Relaxed structures from a DFT study of the gas-phase protolysis NbI5 + H2O2 → Nb(OOH)I4 + HI

They can include metastable forms and fragments. Learned potentials proposed many of the starting structures.

A free molecule (1 H, 4 I, 1 Nb and 2 O atoms, singlet), relaxed in ωB97X-D3(BJ):
8
pbc="F F F"
Nb 0.246 -0.226 0.317
I -1.194 -0.525 2.503
I 2.347 -0.491 1.909
I 0.658 -2.497 -0.852
I 1.212 2.159 -0.361
O -1.561 0.238 -0.246
O -0.926 0.197 -1.529
H -0.782 1.145 -1.742

The reactants' complex (2 H, 5 I, 1 Nb and 2 O atoms, singlet), relaxed in ωB97X-D3(BJ):
10
pbc="F F F"
Nb 0.893 0.405 0.411
I 1.998 1.236 -1.82
I -0.672 2.596 0.353
I 2.637 1.201 2.095
I 1.676 -2.054 -0.035
I -0.881 -0.558 2.216
O -0.867 -0.255 -1.112
H -1.539 0.451 -1.128
O -1.622 -1.447 -0.977
H -1.622 -1.574 -0.003
